Simulation summary

An ordered monolayer of the amine C18H39N (R-NH2 → RNH2*, R = octadecyl) on bare Cu(111) (3.64 molecules per nm², 1 per cell) was studied in rev-vdW-DF2 (remark: this kind of calculation missed its lab check; such changes were mostly too negative), where its ΔΦ equals -2.40 eV.
Within optB88-vdW on rev-vdW-DF2 geometries, an ordered monolayer of the carboxylic acid C13H26O2 (R-COOH → RCOO* + ½ H2, R = dodecyl) on pristine Mo(110) (coverage 4.09 molecules nm⁻², 2 per surface cell) (remark: this kind of calculation missed its lab check; such changes were mostly too negative; noisy by about 0.05 eV; a carboxylate has bent over, and binds through its carbon too) is found to have a ΔΦ of -0.76 eV.
An ordered monolayer of the phosphonic acid C12H11O3P (R-PO(OH)2 → RPO3H* + ½ H2, R = biphenyl-4-yl) on pristine W(110) (coverage 3.54 molecules nm⁻², 1 per surface cell) was studied in r²SCAN+rVV10 on rev-vdW-DF2 geometries (remark: this kind of calculation missed its lab check; such changes were mostly too negative), where its ΔΦ equals -2.34 eV.
Within r²SCAN+rVV10 on rev-vdW-DF2 geometries, an ordered monolayer of the phosphonic acid C6H7O3P (R-PO(OH)2 → RPO3H* + ½ H2, R = phenyl) on clean TiN(100) surface (coverage 4.48 molecules nm⁻², 2 per surface cell) (remark: this kind of calculation missed its lab check; such changes were mostly too negative) is found to have a ΔΦ of 0.21 eV.
Within BEEF-vdW on rev-vdW-DF2 geometries, an ordered monolayer of the alcohol C4H10O (R-OH → RO* + H*, R = butyl, H* on a surface anion) on clean (0001) facet of α-phase Al₂O₃ (coverage 5.11 molecules nm⁻², 1 per surface cell) (remark: this kind of calculation missed its lab check; such changes were mostly too negative) is found to have a coating-induced vacuum level shift without band bending of 1.44 eV.
Within rev-vdW-DF2, an ordered monolayer of the phosphonic acid C11H26NO3P (R-PO(OH)2 → RPO3H* + ½ H2, R = 11-aminoundecyl) on pristine Ru(0001) (coverage 4.54 molecules nm⁻², 2 per surface cell) (remark: this kind of calculation missed its lab check; such changes were mostly too negative) is found to have a ΔΦ of -3.00 eV.
An ordered monolayer of the carboxylic acid C7H6O2 (R-COOH → RCOO* + H*, R = phenyl, H* on a surface anion) on bare monoclinic WO3(001) (1.84 molecules per nm², 1 per cell) was studied in r²SCAN+rVV10 on rev-vdW-DF2 geometries (remark: this kind of calculation missed its lab check; such changes were mostly too negative; protons moved, so the layer isn't quite the equation's product), where its coating-induced vacuum level shift without band bending equals -1.80 eV.
Within rev-vdW-DF2, an ordered monolayer of the thiol C2H6S (R-SH → RS* + H*, R = ethyl, H* on a surface anion) on adsorbate-free monoclinic HfO₂(001) surface (coverage 3.79 molecules nm⁻², 1 per surface cell) (remark: this kind of calculation missed its lab check; such changes were mostly too negative) is found to have a coating-induced vacuum level shift without band bending of -1.24 eV.